With DFT (PBEsol), we obtain for ordered Sn$_{0.5}$Ge$_{0.5}$O$_2$ (Pnc2) a density of 6.668 g/cm³, a mean distance to the nearest neighbour of 1.898 Å, a lattice constant a of 5.016 Å, a lattice constant b of 4.567 Å, a lattice constant c of 5.551 Å and a mean distance from Sn to its 6 nearest neighbours of 2.056 Å. With DFT (PBE), we obtain for Cd3SSeTe (100) (Imm2) (4.4 Å thick) an electron affinity of 3.8 eV. With DFT (PBE), we obtain for neutral Al on the Fe site in Fe$_2$AlB$_2$ MAB phase (supercell size: 25 atoms) a mean outward shift of the defect site's first shell of neighbours of 0.061 Å and a largest shift of a host atom of 0.110 Å. With HSE06@PBE, we obtain for the (11-20) surface of RbAsF6 (R-3) (7.6 Å film) an electron affinity of 3.1 eV. Calculations on a (101)-oriented FeO surface (P4$_2$/mmc) (4.8 Å thin film) with SevenNet-l3i5 (machine-learned potential) (remark: not the ground state) yield a surface energy of 0.7 J/m². With SevenNet-0 (machine-learned potential), we obtain for a (110)-oriented rocksalt PbTe surface (11.4 Å thin film) a surface energy of 0.3 J/m². Calculations on a substitutional vanadium impurity at the Ta site in HfTa$_2$C$_3$ (C2/m) (1 in every 10 substituted) with DFT (r2SCAN) yield a lattice constant a of 5.513 Å, a lattice constant b of 9.542 Å, a lattice constant c of 3.181 Å, a mean distance from the doped site to its 6 nearest neighbours of 2.228 Å and a change in volume per atom of -0.932 %. Calculations on a (110)-oriented cubic SrF$_2$ surface (Fm-3m) (4.1 Å thin film) with HSE06@PBE yield a calculated band gap of 7.8 eV.